Simulation summary

rhombohedral NiScGa2S5 (No. 160) was studied in r²SCAN+rVV10, where its bulk modulus equals 48 GPa.
Within DFT (r2SCAN), orthorhombic PbMg2O4 (No. 74) is found to have a bulk modulus of 136 GPa.
trigonal GeAs4Te7 (No. 164) was studied in r²SCAN+D4, where its bulk modulus equals 35 GPa.
tetragonal La5Fe2Ga (No. 140) was studied in DFT (r2SCAN), where its bulk modulus equals 41 GPa.
Within DFT (r2SCAN), Y4RuCd (F-43m) is found to have a bulk modulus of 61 GPa.
orthorhombic Ba2FeNi2N2 (No. 64) was studied in DFT (r2SCAN), where its bulk modulus equals 75 GPa.
Within r²SCAN+U, monoclinic Mn3WO6 (No. 7) is found to have a bulk modulus of 151 GPa.
Within DFT (r2SCAN), rhombohedral ZrTaN3 (No. 161) is found to have a bulk modulus of 241 GPa.
Within DFT (r2SCAN), skutterudite FeAs3 is found to have a bulk modulus of 105 GPa.
Within DFT (r2SCAN), cubic Zr3TiMnRuO (No. 216) is found to have a bulk modulus of 149 GPa.
Fe4Al3 (I4/mmm) was studied in DFT (r2SCAN), where its bulk modulus equals 141 GPa.
Within r²SCAN+U, Cu2FeRh3O7 (P-1) is found to have a bulk modulus of 119 GPa.
Within r²SCAN+rVV10, orthorhombic TiNb2S4 (No. 51) is found to have a bulk modulus of 109 GPa.
orthorhombic Mn3Co2Ga (No. 65) was studied in DFT (r2SCAN), where its bulk modulus equals 126 GPa.
Within r²SCAN+U, monoclinic K9Co7O16 (No. 3) is found to have a bulk modulus of 50 GPa.
Within DFT (r2SCAN), Ti2FeRh2Sn2 (P-4m2) is found to have a bulk modulus of 156 GPa.
tetragonal Ti2Mn2H (No. 123) was studied in DFT (r2SCAN), where its bulk modulus equals 100 GPa.
orthorhombic LiMg2Fe3O4(BO3)2 (No. 55) was studied in r²SCAN+U, where its bulk modulus equals 158 GPa.
Within DFT (r2SCAN), HfTiMn4 (R3m) is found to have a bulk modulus of 54 GPa.
tetragonal Li2SrF4 (No. 82) was studied in r²SCAN+rVV10, where its bulk modulus equals 60 GPa.
Within DFT (r2SCAN), FeNb11O12 (I4/mmm) is found to have a bulk modulus of 248 GPa.
tetragonal LaYH4 (No. 123) was studied in DFT (r2SCAN), where its bulk modulus equals 73 GPa.
triclinic SbICl2 (No. 2) was studied in r²SCAN+rVV10, where its bulk modulus equals 7 GPa.
Within r²SCAN+U, rhombohedral manganese(II) metasilicate (No. 148) is found to have a bulk modulus of 203 GPa. In the lab, MnSiO3 (clinopyroxene P21/c) shows a bulk modulus of 102 GPa.